cubic Ta2CrRu [Fm-3m, #225], ruthenium-site gold, 1 out of 8 | DFT (PBEsol) | density of states within about 0.4 eV of the Fermi energy: 0.511 states/eV per atom
AlB2-type vanadium diboride [P6/mmm, #191], boron-site sulfur, 1 out of 16 | r2SCAN meta-GGA | density of states within about 0.4 eV of the Fermi energy: 0.511 states/eV per atom